Computed values

| Formula | Space group | Functional | Calculated band gap [eV] |
|---|---|---|---|
| NiBr<sub>3</sub> | R-3c | HSE06 | 0.0 |
| CrRh6Au | P4/mmm | AM05 | 0.0 |